First-principles data

formula; symmetry; system; method; local magnetic moment on Os [μB]; relaxation volume ΔV_rel [Å3]; d_min(Os-B) [Å]
niobium diboride; P6/mmm, #191; one extra Os atom, on a B site, having kicked out the B atom; r²SCAN; 0; 25.5; 1.99